* MnCo4Ga3 (R-3m, rhombohedral): HSE03 net spin moment 1.32 μB/atom